3C-silicon carbide, substitutional nitrogen on the carbon site complexed with a silicon vacancy, 3C polytype, charge -1, spin 1, about C3v symmetry, nucleus: Si with 4 C at 1.82 to 1.91 Å, 1.82 Å from the atom with the most spin, mean of 3 alike
functional: HSE06
remark: the isotropic part lacks core polarization
²⁹Si principal hyperfine coupling constant (smallest in magnitude): 12.8 MHz
²⁹Si principal hyperfine coupling constant (intermediate in magnitude): 12.9 MHz
²⁹Si A-tensor eigenvalue of greatest magnitude: 13.2 MHz

silicon (Si), gold on a lattice site complexed with the vanadium interstitial, charge -1, spin 3/2, about C3v symmetry, nucleus: Si with 4 Si at 2.32 to 2.36 Å, 4.81 Å from the atom with the most spin, mean of 3 alike
functional: HSE06
remark: sensitive to the k-mesh; the isotropic part lacks core polarization
²⁹Si principal hyperfine coupling constant (smallest in magnitude): -13.7 MHz
²⁹Si principal hyperfine coupling constant (intermediate in magnitude): -14.0 MHz
²⁹Si A-tensor eigenvalue of greatest magnitude: -15.5 MHz